Computed values

Crystal & Space group & System & Method & Remark & Activation energy for diffusion with a frozen-in vacancy concentration [eV] \\
\hline
titanium boride (TiB2) & P6/mmm & vacancy-mediated bismuth diffusion, Ti-site substitutional–vacancy pair, vacancy also on the Ti site & RPBE on r²SCAN geometries & the same calculation in r2SCAN missed its lab check; may not be converged with the cell's size; an upper bound & 4.66 \\
rhodium silicide (RhSi) & Pnma & vacancy-mediated iron diffusion, substitutional on the Rh site, paired with a Rh vacancy, b < a < c setting & DFT-r2SCAN & this method missed its lab check; an upper bound & 2.69 \\
titanium aluminum nitride (TiAlN2) & I41/amd & vacancy-mediated gallium diffusion, atomically ordered alloy, impurity substituting for nitrogen and paired with a vacant nitrogen site & DFT-r2SCAN & this method missed its lab check & 2.85 \\
tantalum carbide (Ta2C) & P-3m1 & vacancy-mediated lanthanum diffusion, Ta-site substitutional–vacancy pair, vacancy also on the Ta site & PBEsol on r²SCAN geometries & the same calculation in r2SCAN missed its lab check & 2.14 \\
tungsten carbide (WC) & P-6m2 & vacancy-mediated chromium diffusion, W-site substitutional–vacancy pair, vacancy also on the W site & PBEsol on r²SCAN geometries & the same calculation in r2SCAN missed its lab check & 3.87 \\
tantalum carbide (TaC) & Fm-3m & vacancy-mediated scandium diffusion, Ta-site substitutional–vacancy pair, vacancy also on the Ta site & DFT-r2SCAN & this method missed its lab check; a saddle isn't fully relaxed & 5.67 \\
ruthenium silicide (RuSi) & Pm-3m & vacancy-mediated cadmium diffusion, Ru-site substitutional–vacancy pair, vacancy also on the Ru site & RPBE on r²SCAN geometries & the same calculation in r2SCAN missed its lab check; may not be converged with the cell's size & 2.99 \\
NbAl3 & I4/mmm & Ca migration by the vacancy mechanism, on Al's site, paired with a vacancy of Al & PBEsol on r²SCAN geometries & the same calculation in r2SCAN missed its lab check & 1.34 \\
titanium aluminum carbide (Ti2AlC) & P63/mmc & vacancy-mediated gold diffusion, Al-site substitutional–vacancy pair, vacancy also on the Al site & optB86b-vdW on r²SCAN geometries & the same calculation in r2SCAN missed its lab check & 0.68 \\
Ru-Al compound Ru2Al3 & I4/mmm & vacancy-mediated gallium diffusion, Ru-site substitutional–vacancy pair, vacancy also on the Ru site & RPBE on r²SCAN geometries & the same calculation in r2SCAN missed its lab check; an upper bound & 2.67 \\
iridium silicide (IrSi) & Pnma & vacancy-mediated nickel diffusion, substitutional on the Ir site, paired with an Ir vacancy, b < a < c setting & optB86b-vdW on r²SCAN geometries & the same calculation in r2SCAN missed its lab check; an upper bound & 2.70 \\
Pt-Al compound PtAl2 & Fm-3m & vacancy-mediated iridium diffusion, Al-site substitutional–vacancy pair, vacancy also on the Al site & DFT-r2SCAN & this method missed its lab check & 1.33 \\